[one-shot HSE06 on r2SCAN+rVV10 orbitals and geometries] free-standing TiO2 in the rutile structure (P42/mnm, (110) slab, thickness = 6 cation layers), 2×1, bare, 1 Y for Ti and 1 interstitial H per cell (38 Å²), dopants in the topmost cation layer (remark: not checked against measurements): solution energy (taking up bixbyite Y2O3 and H2O and giving off rutile TiO2) = 0.268 eV per Y
[LDA on r2SCAN+rVV10 geometries] a free-standing (-111) film of 6 cation layers cut from monoclinic (P21/c) Hf0.5Zr0.5O2, Hf and Zr in alternate planes, bare, doped with 1 Y for Hf and 1 interstitial H per 44 Å² cell, dopants in the outermost cation layer (remark: not checked against measurements): Y incorporation energy (sources: bixbyite Y2O3 and H2O, sink: monoclinic HfO2) = -1.780 eV per Y, change in E_vac(dopant side) − E_vac(far side) due to doping = -0.92 eV